Simulation summary

r2SCAN+rVV10 predicts that the reaction Ti-O + NH3 → Ti-NH2 + H-O of one molecule with one Ti-O bond in SrTiO₃ (amorphous) (at one 1.98 Å bond picked for a low transition state and for a low product, with the attacked Ti bonded to 5 O, and the leaving O to 3 Ti and 1 Sr at angles of 96°, 107° and 156° to the bond) (remark: a learned potential made the glass) has a theoretical band gap Eg at Γ of the pristine host (no molecule present) of 3.64 eV and a theoretical supercell band gap at Γ with the unreacted molecule nearby of 3.48 eV.
PBE0-D3(BJ) on r2SCAN+rVV10 geometries predicts that the reaction La-O + NH3 → La-NH2 + H-O of one molecule with one La-O bond in La₂O₃ (amorphous) (one typical site: 2.36 Å bond, attacked La with 6 O neighbors, leaving O with 4 La neighbors, angles to the bond 100°, 120° and 133°) (remark: a learned potential made the glass; the attacked bond doesn't fully break) has a theoretical supercell band gap at Γ in the product state of 5.46 eV.
PBE0-D3(BJ) on r2SCAN+rVV10 geometries gives the reaction Al-O + HBr → Al-Br + H-O of one molecule with one Al-O bond in amorphous Al3O3N (at one 1.84 Å bond picked as typical, with the attacked Al bonded to 4 O and 1 N, and the leaving O to 3 Al at angles of 95° and 122° to the bond) (remark: a learned potential made the glass; the attacked bond doesn't fully break) a theoretical Eg(Γ) at the transition state of 5.31 eV and a theoretical supercell band gap at Γ in the product state of 5.06 eV.
PBE0-D3(BJ) on r2SCAN+rVV10 geometries predicts that the reaction Si-O + HCl → Si-Cl + H-O of one molecule with one Si-O bond in HfSiO₄ (amorphous) (local environment of one typical 1.65 Å bond: 4 O around the attacked Si, 1 Si and 2 Hf around the leaving O, whose remaining bonds make 95° and 127° with that bond) (remark: a learned potential made the glass) has a theoretical band gap Eg at Γ of the pristine host (no molecule present) of 6.71 eV.
PBE0-D3(BJ) on r2SCAN+rVV10 geometries predicts that the reaction Y-O + H2 → Y-H + H-O of one molecule with one Y-O bond in Y₂O₃ (amorphous) (one typical site: 2.49 Å bond, attacked Y with 5 O neighbors, leaving O with 4 Y neighbors, angles to the bond 102°, 114° and 115°) (remark: a learned potential made the glass) has a theoretical band gap Eg at Γ of the pristine host (no molecule present) of 5.94 eV.
r2SCAN+rVV10 gives the reaction Zr-O + H2S → Zr-SH + H-O of one molecule with one Zr-O bond in ZrO₂ (amorphous) (at one 2.23 Å bond chosen for a low-lying TS, where the attacked Zr has 6 O neighbors and the leaving O has 4 Zr, at 96°, 100° and 121° to the bond) (remark: a learned potential made the glass) a theoretical band gap Eg at Γ of the pristine host (no molecule present) of 4.16 eV and a theoretical supercell band gap at Γ with the unreacted molecule nearby of 3.64 eV.
PBE0-D3(BJ) on r2SCAN+rVV10 geometries predicts that the reaction C=C + HBr → C(Br)-CH of one molecule with one C=C bond in hydrogenated amorphous carbon (a-C:H) with 36% H (modelled as C96H54) (at one 1.34 Å bond picked as typical, with the attacked C bonded to 1 H and 2 C, and the double bond's other C to 3 C at angles of 114° and 123° to the bond) (remark: the glass is a bond-switching model; the highest of 2 saddles) has a theoretical Eg(Γ) at the transition state of 2.45 eV.
PBE0-D3(BJ) on r2SCAN+rVV10 geometries predicts that the reaction Ge-Ge + H2S → Ge-SH + H-Ge of one molecule with one Ge-Ge bond in amorphous GeSe (at one 2.5 Å bond picked for a low product and as typical, with the attacked Ge bonded to 3 Se and 1 Ge, and the leaving Ge to 4 Ge at angles of 82°, 107° and 112° to the bond) (remark: a learned potential made the glass) has a theoretical band gap Eg at Γ of the pristine host (no molecule present) of 1.97 eV, a theoretical supercell band gap at Γ with the unreacted molecule nearby of 1.98 eV, a theoretical Eg(Γ) at the transition state of 1.82 eV and a theoretical supercell band gap at Γ in the product state of 2.14 eV.
PBE0-D3(BJ) on r2SCAN+rVV10 geometries gives the reaction Te-O + HF → Te-F + H-O of one molecule with one Te-O bond in TeO₂ (amorphous) (at one 1.84 Å bond picked for a low transition state and for a low product, with the attacked Te bonded to 3 O, and the leaving O to 1 Te) (remark: a learned potential made the glass) a theoretical band gap Eg at Γ of the pristine host (no molecule present) of 4.68 eV.
PBE0-D3(BJ) on r2SCAN+rVV10 geometries gives the reaction Nb-O + H2S → Nb-SH + H-O of one molecule with one Nb-O bond in Nb₂O₅ (amorphous) (scission of one 1.83 Å bond chosen for its low-energy product, with 5 O around the attacked niobium and 2 Nb subtending 109° at the leaving oxygen) (remark: a learned potential made the glass; the attacked bond doesn't fully break) a theoretical Eg(Γ) at the transition state of 4.66 eV and a theoretical supercell band gap at Γ in the product state of 4.16 eV.
PBE0-D3(BJ) on r2SCAN+rVV10 geometries gives the reaction Sn-O + HBr → Sn-Br + H-O of one molecule with one Sn-O bond in amorphous SnO2 (at one 2.06 Å bond picked as typical, with the attacked Sn bonded to 5 O, and the leaving O to 3 Sn at angles of 119° and 131° to the bond) (remark: a learned potential made the glass) a theoretical band gap Eg at Γ of the pristine host (no molecule present) of 3.02 eV.
PBE0-D3(BJ) on r2SCAN+rVV10 geometries predicts that the reaction Si-O + NH3 → Si-NH2 + H-O of one molecule with one Si-O bond in Zn₂SiO₄ (amorphous) (one reaction site chosen for a low transition state: 1.6 Å bond, attacked Si 4-fold coordinated by O, leaving O linked to 1 Si and 1 Zn at 109° from the bond) (remark: a learned potential made the glass; leaves out any barrier to the bond's final parting) has a theoretical Eg(Γ) at the transition state of 4.47 eV.
PBE0-D3(BJ) on r2SCAN+rVV10 geometries gives the reaction Si-O + HCl → Si-Cl + H-O of one molecule with one Si-O bond in amorphous Hf2Si2O5N2 (at one 1.7 Å bond picked as typical, with the attacked Si bonded to 3 O and 1 N, and the leaving O to 2 Si and 1 Hf at angles of 121° and 127° to the bond) (remark: a learned potential made the glass; the molecule splits at another bond first) a theoretical supercell band gap at Γ in the product state of 4.92 eV.
PBE0-D3(BJ) on r2SCAN+rVV10 geometries predicts that the reaction Si-O + HBr → Si-Br + H-O of one molecule with one Si-O bond in a-SiOₓ (x = 1.75, Si₄₀O₇₀ model) (at a typical bond of length 1.63 Å, where the Si under attack has 3 O and 1 Si neighbors and the departing O has 2 Si, at 147° to the bond) (remark: the glass is a bond-switching model; the attacked bond doesn't fully break) has a theoretical supercell band gap at Γ in the product state of 5.86 eV.
r2SCAN+rVV10 predicts that the reaction Ga-O + H2O → Ga-OH + H-O of one molecule with one Ga-O bond in InGaZnO₄ (amorphous) (local environment of one typical 1.84 Å bond: 4 O around the attacked Ga, 2 Ga and 1 Zn around the leaving O, whose remaining bonds make 115° and 122° with that bond) (remark: a learned potential made the glass; the attacked bond doesn't fully break; a higher saddle may lie on the way) has a theoretical Eg(Γ) at the transition state of 1.45 eV.
r2SCAN+rVV10 gives the reaction Si-O + HF → Si-F + H-O of one molecule with one Si-O bond in Y₂Si₂O₇ (amorphous) (one scissile bond (1.57 Å, chosen for a low TS), attacked Si center bound to 4 O, leaving-group O to 1 Si and 2 Y at 125° and 140° to the scissile bond) (remark: a learned potential made the glass; the highest of 2 saddles; the attacked bond doesn't fully break) a theoretical Eg(Γ) at the transition state of 4.69 eV.
PBE0-D3(BJ) on r2SCAN+rVV10 geometries gives the reaction Si-C + HCl → Si-Cl + H-C of one molecule with one Si-C bond in amorphous SiCN:H with a hydrogen content of 21 at.% (simulation cell Si₄₆N₃₂C₂₆H₂₈) (at one 1.94 Å Si–C bond selected for a low transition-state energy, attacked Si coordinated by 2 N and 2 C, leaving C by 4 Si at 85°, 91° and 134° to that bond) (remark: the glass is a bond-switching model; this glass's gap and easiest reactions may be those of defects) a theoretical band gap Eg at Γ of the pristine host (no molecule present) of 3.19 eV, a theoretical supercell band gap at Γ with the unreacted molecule nearby of 3.22 eV and a theoretical supercell band gap at Γ in the product state of 3.35 eV.
PBE0-D3(BJ) on r2SCAN+rVV10 geometries predicts that the reaction Si-O + HBr → Si-Br + H-O of one molecule with one Si-O bond in amorphous SiO2 with one OH group to six Si (modelled as Si36O75H6) (at one 1.61 Å bond picked as typical, with the attacked Si bonded to 4 O, and the leaving O to 2 Si at an angle of 170° to the bond) (remark: the glass is a bond-switching model) has a theoretical band gap Eg at Γ of the pristine host (no molecule present) of 8.26 eV and a theoretical supercell band gap at Γ with the unreacted molecule nearby of 7.29 eV.
PBE0-D3(BJ) on r2SCAN+rVV10 geometries gives the reaction Al-O + HBr → Al-Br + H-O of one molecule with one Al-O bond in Al₂SiO₅ (amorphous) (for one representative 1.91 Å Al–O bond, attacked Al coordinated by 6 O, leaving O by 3 Al, at 95° and 164° to the breaking bond) (remark: a learned potential made the glass) a theoretical band gap Eg at Γ of the pristine host (no molecule present) of 6.51 eV.
PBE0-D3(BJ) on r2SCAN+rVV10 geometries gives the reaction Al-N + CH3OH → Al-OCH3 + H-N of one molecule with one Al-N bond in AlN (amorphous) (at one 1.9 Å bond picked for a low transition state, with the attacked Al bonded to 4 N, and the leaving N to 5 Al at angles of 85°, 96°, 104° and 133° to the bond) (remark: a learned potential made the glass) a theoretical band gap Eg at Γ of the pristine host (no molecule present) of 4.14 eV and a theoretical supercell band gap at Γ with the unreacted molecule nearby of 4.27 eV.
PBE0-D3(BJ) on r2SCAN+rVV10 geometries predicts that the reaction Mg-O + H2 → Mg-H + H-O of one molecule with one Mg-O bond in MgSiO₃ (amorphous) (d(Mg–O) = 2.02 Å, bond selected for a low-lying product, attacked Mg 5-fold coordinated by O, leaving O bonded to 1 Si and 2 Mg, angles 91°, 137° to the bond) (remark: a learned potential made the glass) has a theoretical band gap Eg at Γ of the pristine host (no molecule present) of 5.90 eV, a theoretical supercell band gap at Γ with the unreacted molecule nearby of 5.97 eV, a theoretical Eg(Γ) at the transition state of 5.31 eV and a theoretical supercell band gap at Γ in the product state of 6.59 eV.
PBE0-D3(BJ) on r2SCAN+rVV10 geometries gives the reaction S-S + CH3OH → S-OCH3 + H-S of one molecule with one S-S bond in GeS₂ (amorphous) (one 2.06 Å S–S bond picked for a low transition state, attacked S bonded to 1 S and 1 Ge, leaving S bonded to 1 S and 1 Ge at 100° to the bond) (remark: a learned potential made the glass; the highest of 2 saddles; a higher saddle may lie on the way) a theoretical Eg(Γ) at the transition state of 2.88 eV.
PBE0-D3(BJ) on r2SCAN+rVV10 geometries predicts that the reaction As-As + HCl → As-Cl + H-As of one molecule with one As-As bond in As₂Se₃ (amorphous) (bond length 2.5 Å at one typical site, As under attack bonded to 2 Se and 1 As, leaving As to 2 Se and 1 As, inclined 89° and 101° to the bond) (remark: a learned potential made the glass; the highest of 2 saddles) has a theoretical Eg(Γ) at the transition state of 2.33 eV.
PBE0-D3(BJ) on r2SCAN+rVV10 geometries gives the reaction Si-N + HCl → Si-Cl + H-N of one molecule with one Si-N bond in Si₄O₅N₂ (amorphous) (single bond of length 1.75 Å chosen for a low saddle-point energy, nearest neighbours 2 O and 2 N for the attacked Si and 3 Si for the leaving N, angles to the bond at the latter 115° and 129°) (remark: a learned potential made the glass) a theoretical band gap Eg at Γ of the pristine host (no molecule present) of 6.73 eV and a theoretical supercell band gap at Γ with the unreacted molecule nearby of 6.75 eV.
r2SCAN+rVV10 gives the reaction Si-O + HF → Si-F + H-O of one molecule with one Si-O bond in amorphous Na2Si2O5 (at one 1.61 Å bond picked as typical, with the attacked Si bonded to 4 O, and the leaving O to 2 Si at an angle of 162° to the bond) (remark: a learned potential made the glass) a theoretical band gap Eg at Γ of the pristine host (no molecule present) of 4.21 eV, a theoretical supercell band gap at Γ with the unreacted molecule nearby of 4.24 eV and a theoretical supercell band gap at Γ in the product state of 4.28 eV.
PBE0-D3(BJ) on r2SCAN+rVV10 geometries gives the reaction Mg-O + HF → Mg-F + H-O of one molecule with one Mg-O bond in CaMgSi₂O₆ (amorphous) (r(Mg–O) = 1.9 Å, θ(Mg–O–Si) = 141°, one bond selected for low ETS, attacked Mg CN = 4 (O), leaving O CN = 1 (Si) + 1 (Mg)) (remark: a learned potential made the glass; the molecule falls apart with no barrier; the attacked bond doesn't fully break) a theoretical supercell band gap at Γ in the product state of 6.43 eV.
r2SCAN+rVV10 predicts that the reaction Ge-Se + H2S → Ge-SH + H-Se of one molecule with one Ge-Se bond in GeSe₂ (amorphous) (attack on the Ge of an GeSe2 unit at one 2.44 Å bond chosen for a low saddle point, leaving Se shared by 2 Ge with a bridging angle of 94°) (remark: a learned potential made the glass; the attacked bond doesn't fully break) has a theoretical Eg(Γ) at the transition state of 1.23 eV and a theoretical supercell band gap at Γ in the product state of 1.25 eV.
PBE0-D3(BJ) on r2SCAN+rVV10 geometries gives the reaction Si-H + HCl → Si-Cl + H2 of one molecule with one Si-H bond in amorphous hydrogenated silicon-rich nitride (SiN:H) with 13 atomic percent hydrogen (simulation cell Si₅₂N₅₆H₁₆) (attacked site SiH_1N_1Si_2, representative 1.49 Å bond, leaving H bound to 1 Si) (remark: the glass is a bond-switching model) a theoretical band gap Eg at Γ of the pristine host (no molecule present) of 4.08 eV, a theoretical supercell band gap at Γ with the unreacted molecule nearby of 4.02 eV, a theoretical Eg(Γ) at the transition state of 3.64 eV and a theoretical supercell band gap at Γ in the product state of 4.03 eV.
PBE0-D3(BJ) on r2SCAN+rVV10 geometries predicts that the reaction Zr-O + NH3 → Zr-NH2 + H-O of one molecule with one Zr-O bond in Zr₂Al₂O₇ (amorphous) (a single bond of length 2.17 Å selected for low TS energy, target Zr bound to 7 O, departing O bound to 1 Al plus 2 Zr at 99° and 138° from the bond) (remark: a learned potential made the glass; the attacked bond doesn't fully break) has a theoretical Eg(Γ) at the transition state of 5.40 eV and a theoretical supercell band gap at Γ in the product state of 5.52 eV.
PBE0-D3(BJ) on r2SCAN+rVV10 geometries gives the reaction In-O + HCl → In-Cl + H-O of one molecule with one In-O bond in In₂O₃ (amorphous) (at one 2.21 Å bond chosen for a low-lying TS, where the attacked In has 5 O neighbors and the leaving O has 4 In, at 91°, 97° and 155° to the bond) (remark: a learned potential made the glass; the molecule falls apart with no barrier) a theoretical supercell band gap at Γ in the product state of 2.96 eV.
PBE0-D3(BJ) on r2SCAN+rVV10 geometries predicts that the reaction Ga-O + NH3 → Ga-NH2 + H-O of one molecule with one Ga-O bond in Ga₂O₃ (amorphous) (for one representative 1.88 Å Ga–O bond, attacked Ga coordinated by 4 O, leaving O by 3 Ga, at 123° and 136° to the breaking bond) (remark: a learned potential made the glass; the attacked bond doesn't fully break) has a theoretical Eg(Γ) at the transition state of 4.27 eV and a theoretical supercell band gap at Γ in the product state of 4.35 eV.
r2SCAN+rVV10 gives the reaction B-C + CH3OH → B-OCH3 + H-C of one molecule with one B-C bond in SiBCN glass (H atomic fraction 8%, model stoichiometry Si₂₈B₂₄N₅₄C₈H₁₀) (one 1.53 Å bond picked for low TS energy, with 2 N and 1 C on the attacked B and 2 B and 2 Si on the leaving C, whose other bonds make 86°, 113° and 129° with the reacting bond) (remark: the glass is a bond-switching model; this glass's gap and easiest reactions may be those of defects) a theoretical band gap Eg at Γ of the pristine host (no molecule present) of 2.74 eV, a theoretical supercell band gap at Γ with the unreacted molecule nearby of 2.77 eV, a theoretical Eg(Γ) at the transition state of 2.77 eV and a theoretical supercell band gap at Γ in the product state of 2.80 eV.